DFT results

1. tetragonal Na2NiRuAs2 (P4/nmm, No. 129): r2SCAN meta-GGA transport spin polarisation Pt (negative for minority spin) 0.0 %, minimum directional plasma frequency 0.35 eV, free-carrier plasma frequency along the direction where it is highest 4.33 eV, electron mean free path–resistivity product λρ_0 17.3 10⁻¹⁶ Ω m², ρλ along the best axis 11.7 10⁻¹⁶ Ω m², ρλ figure of merit along the least favorable axis 705.9 10⁻¹⁶ Ω m²
2. LaScN2 (R-3m): r2SCAN meta-GGA net spin moment 0.00 μB per atom
3. rhombohedral Zr4BSe3 (R3m, No. 160): anisotropic Eliashberg theory in PBEsol Tc obtained by solving the anisotropic Eliashberg equations 0.3 K
4. Li2IrPd (P-6m2): r2SCAN meta-GGA D_calc 9.71 g/cm^3, energy above the convex hull of competing phases 25 meV atom⁻¹, cohesive energy of the solid 3.92 eV/atom, DOS(EF) 0.53 per eV per atom